When Ni(CH₂CHCH₂)₂ adsorbed on the Ni/Si-terminated NiSi(111) surface is calculated with rev-vdW-DF2, the nearest surface Si distance from adsorbate Ni is 2.33 angstrom, the minimum Ni(ads)-Ni(surf) bond distance is 2.44 angstrom, the nearest surface Si distance from adsorbate C is 1.91 angstrom, the maximum Ni-C bond length within the adsorbate is 2.24 angstrom and the maximum C–C bond distance in the adsorbate is 1.51 angstrom.
When an unsupported 6-cation-layer HfO₂ (010) slab cleaved from the monoclinic P21/c phase (26 Å² surface cell, 1 H₂O added to each of the top and bottom faces) is calculated with one-shot HSE06 on r2SCAN+rVV10 orbitals and geometries (remark: the same calculation in r2SCAN+rVV10 missed its lab check), the surface energy γ (mean of both faces, relative to the crystal and free H2O at 0 K) is 0.67 J m-2 and the energy of adsorption on the initially bare film, per H₂O (negative when energetically favoured) is -1.255 eV.
We ran optB88-vdW//rev-vdW-DF2 on CH₃F on Rh(111) (remark: the same calculation in rev-vdW-DF2 missed its lab check) and found that its adsorption energy E_ads (negative = bound) is -0.30 eV and its formation energy relative to CH₄(g), HF(g) and H₂(g) is 0.77 eV.
When monoclinic (P21/c) ZrO2 with Ti on 6.25% of the cation sites (clamped to the polar phase's (111) plane at +2% biaxial strain, in its own lowest orientation, one quasi-random Zr30Ti2O64 cell) is calculated with LDA (remark: not checked against measurements), the tr(ε^S)/3 (static, relative) is 22.2, the out-of-plane static permittivity at fixed strain, long axis about 55° and twofold axis about 55° from the film normal, with the normal inside the obtuse monoclinic angle is 22.9, the tr(ε∞)/3 is 5.61, the minimum principal value of the static relative permittivity tensor at fixed strain is 18.2, the middle eigenvalue of the static dielectric tensor at fixed strain is 23.6 and the ε_max^S (static, largest principal value) is 24.8.
We ran HSE06-D3(BJ)//r2SCAN+rVV10 with a ωB97M-V cluster correction on the reaction SiH3(g) + Cl* → SiH3Cl(g) (abstraction by a radical) at a surface Si atom on Cl-covered Si(001)-2×1 (2.36 nm² cell) (remark: not checked against measurements) and found that its E_ads of the unreacted molecule (negative = bound) is -0.15 eV, its ΔE_rxn from the separated reactants to the separated products is -0.54 eV, its E(adsorbed products) − E(separated reactants), before desorption is -0.84 eV and its energy needed to release the adsorbed product into the gas phase is 0.31 eV.
When gaseous TiF2Cl (name: chlorodifluorotitanium) is calculated with CCSD(T)//ωB97X-D3(BJ) (remark: a large triples correction), the first vertical ionization energy is 9.54 eV.
When a free-standing 1.72 nm diameter [001] nanowire of tetragonal copper dialuminide (No. 140) (78 atoms per unit cell, composition Al₅₂Cu₂₆, T = 300 K, transport along the wire axis) is calculated with RPBE on rescaled r2SCAN geometries (remark: not checked against measurements; the k-mesh may miscount a channel), the Sharvin conductance at a Fermi-level offset of -0.2 eV is 15.9 G₀, the Sharvin conductance at a Fermi-level offset of -0.1 eV is 12.4 G₀, the Sharvin conductance at a Fermi-level offset of +0.1 eV is 11.6 G₀ and the Sharvin conductance at a Fermi-level offset of +0.2 eV is 14.7 G₀.
We ran ωB97M-V/C-PCM//B3LYP-D4 on the aqueous cleavage of the Si-H bond of SiH-H on an edge of a ten-atom cage cut from silicon and capped with H, as on a (100) face (a cluster model of silicon) by F⁻ (3 additional explicit H₂O, etchant at 1 mol L⁻¹, associative reaction path) (remark: this method missed its lab check) and found that its complexation free energy at 25 °C (reactant complex minus separated reactants) is 40.1 kJ/mol, its G(TS1) − G(separated reactants) for Si–F formation at 25 °C is 53.6 kJ/mol, its relative Gibbs energy of the intermediate adduct (25 °C, separated reactants taken as zero) is 43.0 kJ/mol, its relative Gibbs energy of TS2 (Si-H cleavage and H transfer, 25 °C, separated reactants = 0) is 118.8 kJ/mol and its Gibbs free energy change from the separated reactants to the product complex at 25 °C is -20.2 kJ/mol.
When [Bi(NH₃)₆(H₂O)]³⁺(aq) (capped octahedral, singlet) is calculated with B3LYP-D4/C-PCM with no outer waters, the max. harmonic vib. freq. is 3838 cm-1.
We ran scalar-relativistic r2SCAN on a single gas-phase pair of neutral Xe and Pt atoms (Φ = V/VC, with VC the bare-nucleus Coulomb repulsion, lowest electronic state found) (remark: not checked against measurements; lacks spin-orbit coupling, which matters here) and found that its screening function at r = 1.2 Å is 0.00275, its screening function at r = 1.3 Å is 0.00190, its screening function at r = 1.4 Å is 0.00131, its screening function at r = 1.5 Å is 0.000893, its screening function at r = 1.6 Å is 0.000597 and its screening function at r = 1.8 Å is 0.000240.
We ran HSE06 on NbRhSi (Pnma) (r2SCAN structure, axes b < a < c) and found that its areal ballistic conductance for transport normal to the (001) plane is 0.130 ×10¹⁵ S/m², its areal ballistic conductance for transport normal to the (100) plane is 0.127 ×10¹⁵ S/m², its areal ballistic conductance for transport normal to the (010) plane is 0.157 ×10¹⁵ S/m², its areal ballistic conductance for transport normal to the (110) plane is 0.147 ×10¹⁵ S/m², its areal ballistic conductance for transport normal to the (101) plane is 0.127 ×10¹⁵ S/m² and its areal ballistic conductance for transport normal to the (011) plane is 0.154 ×10¹⁵ S/m².
We ran r2SCAN ΔSCF on r2SCAN+rVV10 geometries on a surface Zn atom (bonded to 3 O, and to N of the adsorbate; level with the adsorbate-free surface's top heavy atom; Zn-O 1.94 to 2.06 Å, Zn-adsorbate N 2.03 Å) beside the adsorbed product of the step Hf(NMe2)4 → Hf(NMe2)3* + NMe2* on clean wurtzite ZnO(101̄0) (adsorbed at an areal density of 0.75/nm²) (remark: its lab check passed, but had no case like this; the product may have lower forms) and found that its Zn 2p3/2 relative binding energy (substrate line set to zero) is 0.47 eV, its initial-state contribution to the Zn 2p3/2 core-level shift relative to the substrate peak is 0.57 eV and its final-state (screening) contribution to the Zn 2p3/2 binding energy shift from the substrate line is -0.10 eV.
When CsCl-type PdAl (orientation-averaged, single crystal, diffuse surface scattering (p = 0)) is calculated with RPBE + a Boltzmann size-effect model (remark: not checked against measurements; its bulk resistivity comes from a calculation that missed its lab check), the ρ_film (5 nm, 295 K) is 16.9 micro-ohm cm, the ρ_film (10 nm, 295 K) is 12.8 micro-ohm cm, the ρ_film (20 nm, 295 K) is 10.6 micro-ohm cm and the ρ_film (50 nm, 295 K) is 9.22 micro-ohm cm.
We ran rev-vdW-DF2//r2SCAN+rVV10 on the reaction [C2H3O2]* + AlMe3 → Me* + [C2H3O2]AlMe2 (AlMe3 = trimethylaluminium) at a full inhibitor layer of acetic acid (bound by AcOH + OH* → C2H3O2* + H2O; 3.4 per nm²), less one molecule per cell, on amorphous SiO2 with 4.1 OH per nm² (1.45 nm² cell) (remark: not checked against measurements; one patch of a glass that a learned potential made; the slab has a lower form) and found that its ΔEr for forming the adsorbed products from the non-interacting reactants is -1.51 eV and its ΔE_rxn (separated reactants → separated products) is -1.09 eV.
When an H atom (of a hydroxyl; nearest O at 1.027 and 1.53 Å; its O has Zn at 2.09 Å (which has 4 O), In at 2.18 Å (5 O), In at 2.23 Å (5 O)) at interstitial H (charge +1; as a hydroxyl; nearest metals In at 2.4 Å, In at 2.6 Å, Zn at 2.8 Å, Zn at 2.8 Å and Ga at 2.8 Å) in non-crystalline InGaZnO₄ formed by cooling at 270 kelvin per picosecond is calculated with LAK on r2SCAN geometries (remark: such values missed their lab check, which had only other elements; a learned potential made the glass), the ²H quadrupole coupling constant C_Q is 0.137 MHz and the quadrupole asymmetry parameter η is 0.10.
When [Ca(NH₃)(OH)(H₂O)₅]+ in water (capped trigonal prismatic, singlet) is calculated with ωB97M-V/SMD//B3LYP-D4 with 12 explicit outer waters, the net IAO charge on the outer-sphere waters is 0.10 e.
When InCl₃ on the bare molybdenum (110) surface (coverage 0.89 per nm², reacted: split into In (on Mo) and 3 × Cl (on Mo), 3 In-Cl bonds opened) is calculated with rev-vdW-DF2, the minimum In-Mo distance between adsorbate In and surface Mo is 2.83 angstrom.
When an intermediate in the homogeneous gas-phase conversion of IrF₆ and HI into IrF₅I and HF via protolysis (quartet, whose only reacting bonds are the old Ir-F and the new H-F) is calculated with ωB97X-D3(BJ), the separation of the hydrogen and fluorine atoms between which the reaction forms a bond is 1.00 angstrom and the bond order (Mayer) of the H–F bond formed on going from reactants to products is 0.74.
We ran optB88-vdW//rev-vdW-DF2 on Al(CH3) adsorbed on Al/Sc-terminated Al3Sc(111) (remark: the same calculation in rev-vdW-DF2 missed its lab check) and found that its formation energy (reference species: Al(s), CH₄(g), H₂(g)) is -0.04 eV.
When gaseous SnMe2F2 (name: difluorodimethyltin) is calculated with ωB97M-V//ωB97X-D3(BJ), the Sn 5p component of the MO hosting the attached electron after geometry relaxation of the anion is 43 %, the Sn 5s component of the MO hosting the attached electron after geometry relaxation of the anion is 24 %, the F 2p component of the MO hosting the attached electron after geometry relaxation of the anion is 15 %, the C 2p component of the MO hosting the attached electron after geometry relaxation of the anion is 8 %, the portion of the geometry-optimised anion's extra-electron orbital falling outside the shells occupied in the free atoms is 4 % and the rms radius of the added electron's orbital at the anion equilibrium geometry is 1.9 angstrom.
When AlN(10-10), with one F on each top Al and one H on each top N, after replacing 1.1 N per nm² by 3 F each (0.93 nm² surface cell) is calculated with r2SCAN+rVV10 (remark: a rebuilt layer, which a real surface needn't reach), the initial mean Bader charge of surface Al later bonded to 1 added F is 2.51 e, the Q_Bader (mean, after modification) of surface Al bonded to 1 added F is 2.53 e, the average backbond length to N before the modification for surface Al bound to 1 of the added F (intact backbonds only) is 1.882 angstrom and the mean Al–N back-bond length after modification, intact back bonds of surface Al bonded to 1 added F is 1.857 angstrom.
When an extra Al atom in borophosphosilicate glass with three B and two P to 14 Si (charge +1, Fermi level at mid-gap, mean over cells' lowest sites) is calculated with DD-PBE0 on r2SCAN geometries (remark: not checked against measurements; the glass is a bond-switching model), the dissolution energy with respect to a free Al atom is -5.96 eV.
We ran ωB97X-D3(BJ) on gaseous SiOCl2 (name: dichlorooxosilicon) and found that its vibrational zero-point energy is 0.202 eV.
We ran r2SCAN+rVV10 on F substituting for O at the 180° domain wall on (100) in tetragonal PbTiO₃ (pseudomorphic to SrTiO₃, q = +1, defect coordinates (0, 0.5, 0.5) referred to the non-polar parent structure, defect coverage of one per 65 Å² of wall, planar wall displacement) (remark: not checked against measurements) and found that its total barrier to moving the same area of domain wall with no defect present is 0.317 eV.
We ran RPBE//rev-vdW-DF2 on the reaction Al(N(CH3)2)3* → Al(N(CH3)2)2* + N(CH3)2* on Al-terminated RuAl(100) (remark: this method puts whole depositions too far uphill) and found that its reaction energy with each species adsorbed separately is 0.12 eV.
When single Fe atom on freestanding pristine monolayer PtSe₂ in the 1T phase is calculated with rev-vdW-DF2 on r2SCAN+rVV10 geometries (remark: the same calculation in r2SCAN+rVV10 missed its lab check; may not be converged), the energy at the penetration transition state, referenced to the free atom is -2.11 eV.
We ran r2SCAN-D4//ωB97X-D3(BJ) on Ir(acac)(CO) + CH₄ → IrH(acac)(CH₃)(CO) (gas-phase oxidative addition) (acac: acetylacetonate) (remark: the same calculation in ωB97M-V missed its lab check on transition metals' reaction enthalpies) and found that its enthalpy change from reactants to products at 298 K is -124.9 kJ/mol.
When gaseous Mg(NHMe) (name: (methylamido)magnesium) is calculated with ωB97M-V//ωB97X-D3(BJ) (remark: not checked against measurements), the adiabatic ionization potential is 6.91 eV.
When a silicon–nitrogen divacancy (V_{Si}–V_{N}) in β-trisilicon tetranitride (3-coordinate N site, mean N–Si bond length 1.73 Å, spin-only moments 0 μB (charge -1) and 1 μB (charge -2), charge -1 in a higher-lying local minimum) is calculated with HISS (remark: one charge is never the lowest (negative U); such values missed their lab check), the relaxation energy in charge state -1, from the equilibrium geometry of charge state -2 is 0.99 eV, the Huang–Rhys S of the final charge state -1 after a vertical transition at the geometry of charge state -2 is 14, the effective vibrational quantum ħΩ at charge -1 along the generalized coordinate Q between charge states -1 and -2 is 62 meV, the relaxation energy in charge state -2, from the equilibrium geometry of charge state -1 is 1.03 eV, the Huang–Rhys S of the final charge state -2 after a vertical transition at the geometry of charge state -1 is 15 and the effective vibrational quantum ħΩ at charge -2 along the generalized coordinate Q between charge states -1 and -2 is 63 meV.
We ran HSE06 + Boltzmann transport with a constant relaxation time on cubic B1 Li2 Pd3 (No. 212) (geometry optimized at the r²SCAN level) (remark: the same calculation in r2SCAN missed its lab check on Hall coefficients for a constant mean free path) and found that its weak-field ordinary Hall coefficient at 295 K is -19.4 ×10⁻¹⁰ m³/C.
We ran rev-vdW-DF2 on cyclo[C(CHC)CHCHCHCH] adsorbed on Ru(0001) precovered with 2.0 CN per nm² (surface cell area 1.02 nm²) and found that its sum of net atomic Bader charges over the adsorbate is -0.74 e, its work function shift upon adsorption is -0.86 eV and its highest harmonic vibrational frequency of the adsorbate is 3099 cm-1.
We ran BEEF-vdW on rev-vdW-DF2 geometries on an ordered monolayer of the phosphonic acid C10H6F17O3P (R-PO(OH)2 → RPO3H* + H*, R = 1H,1H,2H,2H-perfluorodecyl, H* on a surface anion) on bare anatase TiO2(101) (2.58 molecules per nm², 1 per cell) (remark: this kind of calculation missed its lab check; such changes were mostly too negative) and found that its work function shift ΔΦ on coating (vacuum-level step, excluding band bending) is 0.08 eV.